Simulation summary

HSE06 (partly with r2SCAN force constants) + T-matrix and Boltzmann transport gives Hf on Al's site in α-Al2O3 (R-3c) (charge +1, no free-carrier scattering, 1e20 defects/cm³, averaged over directions) (remark: the same calculation in r2SCAN missed its lab check on dopants that give free carriers; may not be converged in the phonon mesh) a κ_lat at room temperature with the defects modeled as pure mass disorder of 26.7 W m-1 K-1.
DD-RSH-CAM gives As_Zn in ordered Mg0.5Zn0.5O (Pmc2_1) (an ordered alloy) (remark: this charge state isn't settled) a d_min(As–O), q = +3 of 1.69 angstrom, an off-center distance of the As dopant, charge state +3 of 0.03 angstrom, a d_min(As–O), q = +1 of 1.79 angstrom and an off-center distance of the As dopant, charge state +1 of 0.04 angstrom.
hybrid DFT (HSE06) predicts that W substituting for In, with H added, near the a-HfO2/a-In3GaZn2O8 interface (3.0 Å into the amorphous In3GaZn2O8 from interface 1) (remark: one site in one model; the passivant doesn't stay bonded at the defect) has a net spin moment, q = +3 of 1 μ_B and a largest atomic Hirshfeld spin population, on W, charge state +3 of 0.74 μ_B.
transition-state theory on rev-vdW-DF2//r2SCAN+rVV10 gives the reaction F* + aniline → NHPh* + HF on amorphous Si3N4 with 4.3 F and 4.3 NH per nm² (1.16 nm² cell, gas at 10 Pa) (remark: this method missed its lab check on sticking probabilities; its edge-sharing tetrahedra may be unusually reactive; one patch of a glass that a learned potential made; the slab has a lower form; with estimated vibrations) a log10 of the rate constant from the adsorbed state in s⁻¹ at 250 °C of -1.2.
r2SCAN+rVV10 gives the reaction Hthd → thd* + H* (by O-H scission; Hthd = 2,2,6,6-tetramethyl-3,5-heptanedione (enol)) on bare Ru(0001) (1.57 nm² cell) (remark: this method missed its lab check on barriers) an activation energy Ea referenced to the adsorbed state of 0.77 eV and a transition-state level, with the zero of energy at the separated reactants of -1.69 eV.
hybrid DFT (HSE06) predicts that undoped tetragonal Hf0.25Zr0.75O2 (P42/nmc) with charge-uncompensated vacancies on 3.12% of O sites (stress-free, one quasi-random Zr24Hf8O62 cell) (remark: not checked against measurements) has a mean electronic dielectric constant of 5.05.
rev-vdW-DF2//r2SCAN+rVV10 gives the etch reaction ZrF4(s) + 4 HBr(g) → ZrBr4(g) + 4 HF(g) of periodic bulk crystal of ZrF4 (C2/c) (remark: only r2SCAN+rVV10 has a lab check's verdict) an overall reaction energy, normalised to the number of atoms removed of 2.74 eV.
r2SCAN+rVV10 gives the etch step (*O)2SiF2 + CH2F2(g) → (*O)SiF3 + *OCH2F (CH2F2 breaking the Si-O back bond; once the site has reacted with 1 HF) on amorphous SiO2 slab terminated with OH at an areal density of 4.1 nm⁻² (at the Si that starts bonded to F at 1.57, F at 1.58, O at 1.60 and O at 1.61 Å, whose 1.61 Å bond breaks, 1.45 nm² cell) (remark: one patch of a glass that a learned potential made; one site of one small amorphous model; the surface is metastable, as it has a lower form) a zero-point energy correction to the barrier relative to the adsorbed reactant of -0.05 eV, a ZPE correction to the transition-state energy relative to the separated reactants of -0.03 eV, a ZPE correction to E_ads (before reaction) of 0.02 eV and a zero-point energy difference, product minus isolated reactants of 0.04 eV.